- model 2 of the a-HfO2/a-SiO2 interface with a nearby oxygen vacancy, 5.3 Å into the amorphous SiO2 from interface 1, total charge 0, reaction: Si-Si + H2O → Si-OH + H-Si: RPBE (remark: one path at one site in one model; not checked against measurements) initial-state energy on the reaction path, measured from the bare neutral site and isolated H2O 0.34 eV, apparent activation energy relative to the separated neutral site and gas-phase H2O 1.26 eV, final-state energy on the reaction path, measured from the unreacted neutral site and isolated H2O -1.09 eV
- regular Si–O bond near the SiO2/4H-SiC interface on the polar faces, model 3, 0.2 Å into the amorphous SiO2 from interface 1, the Si face, (0001), of 4H-SiC against SiO2, total charge 0, reaction: Si-O + H2O → Si-OH + H-O: HISS (remark: one path at one site in one model; an end point may not be fully relaxed; not checked against measurements) initial-state energy on the reaction path, measured from the bare neutral site and isolated H2O -0.07 eV, final-state energy on the reaction path, measured from the unreacted neutral site and isolated H2O -0.30 eV